Simulation summary

With DFT (LDA), we obtain for HfGeO4 (P2_1/c, No. 14) (remark: doubtful: it includes the strain energy of another functional's geometry) a formation energy of -2.86 eV per atom.

Calculations on MnPd11 (Immm, No. 71) (ferromagnetic configuration) with DFT-r2SCAN yield a theoretical bandgap of 0.00 eV.

Calculations on Li2HgGeTe2S2 (C2, No. 5) with PET-OMAD-S+D3(BJ) (machine-learned potential) yield a lowest zone-centre optic mode frequency (negative when imaginary) of 35.28 cm^-1.

Calculations on Hf3Cr2C2N3 (R3m, No. 160) (constrained to the Ti3Cr2C2N3 lattice) with DFT-PBEsol (remark: doubtful) yield an average nearest-neighbour interatomic distance of 2.062 Å and a mean Hf-site bond distance (CN = 6) of 2.157 Å.

With DFT-PBEsol, we obtain for RuIrCuZn (F-43m, No. 216) a ⟨v_F⟩ of 2.247 10⁵ m/s.

With DFT-r2SCAN, we obtain for Ca2CPNIBr (Pm, No. 6) a formation energy of -1.28 eV per atom.

With MACE-MPA-0 (machine-learned potential), we obtain for Pb4As2O (I4mm, No. 107) (remark: without LO-TO splitting) a highest-frequency Γ mode without LO–TO splitting of 245 cm^-1.

Calculations on CuBiTe2 (I-42d) with DFT-r2SCAN yield a volume per atom of 33.9 Å³ per atom.

With DFT-HSE06, we obtain for HfFeIr2 (P4/mmm) (remark: doubtful: the cell isn't fully relaxed) a density of states N(E) averaged over approximately E_F ± 0.2 eV of 0.323 states/eV per atom, a degree of spin polarisation around E_F of -76.14 %, a Hill-averaged shear modulus G_H of 29.94 GPa, an aggregate Young's modulus Y (VRH) of 86.05 GPa, an elastic tensor component C11 of 227.3 GPa and an elastic tensor component C12 of 225.6 GPa.

Calculations on NaHf2Cl6 (P-31m) with DFT-PBEsol yield a theoretical bandgap of 0.00 eV.

With PET-OMat-S+D3(BJ) (machine-learned potential), we obtain for laitakarite (Bi4Se3) (R-3m, No. 166) (-2.4% strain applied along the [0001] axis) an elastic strain energy of 1.220 meV/atom and a uniaxial tensile stress (negative in compression) of -0.509 GPa.

With MACE-MPA-0 (machine-learned potential), we obtain for Fe3Co3Ni4 (P3m1) a lowest zone-centre optic mode frequency (negative when imaginary) of 36.69 cm^-1.

With DFT-r2SCAN, we obtain for Ti2NbMn3 (P4/mmm, No. 123) (-0.75% strain applied along the [001] axis) a volume per atom of 13.4 Å³ per atom.

Calculations on Ni2GeSi (P4/nmm, No. 129) with PET-OMat-S (machine-learned potential) yield a formation energy of -0.32 eV per atom.

With DFT-r2SCAN, we obtain for KPrS2 (R-3m, No. 166) (+0.8% (0001) biaxial strain) (remark: doubtful: the cells may be in different spin or electronic states, so their differences needn't come from the stated change) a density of states N(E) averaged over approximately E_F ± 0.2 eV of 2.117 states/eV per atom and a ⟨v_F⟩ of 0.432 10⁵ m/s.

With optPBE-vdW, we obtain for PtNi (Pmmn) (+2% uniaxial strain along [001]) a volume per atom of 13.7 Å³ per atom.